DFT results

* monoclinic ZrO2, platinum at the zirconium position (Pt_Zr), charge -1, spin 1/2, about C1 symmetry, nucleus: Pt with 6 O at 1.98 to 2.29 Å, part of the defect and with the most spin: DD-PBE0 on HSE06 geometries (remark: transition-metal guests' couplings missed their lab check; this charge is never the stable one; the orbital term is left out, and may be large) axial ¹⁹⁵Pt hyperfine coupling b (A∥ = a + 2b) 247 MHz
* wurtzite AlN (P63mc), platinum at the aluminum position (Pt_Al), charge -1, spin 1, about Cs symmetry, nucleus: Pt with 4 N at 2.11 to 2.17 Å, part of the defect and with the most spin: HSE06 (remark: transition-metal guests' couplings missed their lab check; the orbital term is left out, and may be large) axial ¹⁹⁵Pt hyperfine coupling b (A∥ = a + 2b) -88.7 MHz
* hexagonal GaN, platinum at the gallium position (Pt_Ga), charge -1, spin 1, about C3v symmetry, nucleus: Pt with 4 N at 2.09 to 2.18 Å, part of the defect and with the most spin: r²SCAN on HSE06 geometries (remark: transition-metal guests' couplings missed their lab check; the orbital term is left out, and may be large; in a test radical the isotropic part was over 25% off the all-electron value) axial ¹⁹⁵Pt hyperfine coupling b (A∥ = a + 2b) -79.8 MHz